DFT results

LaLuY₂O₆ (lanthanum lutetium yttrium oxide) in P3m1 ((0001)-plane biaxial strain: -1.5%) was studied in HSE06@PBE, where its computed minimum direct band gap equals 6.209 eV.